orthorhombic YBiO3 (100) (Pnma, No. 62), 2 O termination above O, from the bulk band edges by DFT-r2SCAN => electron affinity 2.5 eV
monoclinic CaMg3GeN4 (Cm, No. 8), La_Ca, in equilibrium with the host's decomposition products by r2SCAN with HSE06 band edges => energy of defect formation with the Fermi level at the gap centre -0.12 eV
Ca3SbBO3 (P63/mmc), Si on B's site by DFT-HSE06 => charge-state transition level (0/+1) referenced to the VBM 0.97 eV, charge-state transition level (0/+1) under the CBM 1.93 eV, charge-state transition level (−1/0) referenced to the VBM 1.60 eV, charge-state transition level (−1/0) under the CBM 1.29 eV
monoclinic Ba2CrO5 (20-1) (C2/m, No. 12), 2 O termination above Cr by DFT-r2SCAN => surface energy γ 0.4 J m⁻²